First-principles data

r2SCAN run on non-crystalline InGaZnO4, O atom (bonded to 1 In, 1 Ga and 1 Zn; 3.51 Å from the defect) at an O vacancy (charge 0; the missing O was bonded to 3 In and 1 Zn; nearest metals In at 1.5 Å, In at 2.0 Å, In at 2.4 Å, Zn at 2.5 Å and Zn at 3.1 Å) (remark: not checked against measurements; a learned potential made the glass; with the core hole its sign may differ) finished: initial-state O 1s binding-energy shift (relative to its element's mean in the defect-free film) = -0.52 eV, initial-state O 1s binding-energy shift (relative to the same atom without the defect) = -0.13 eV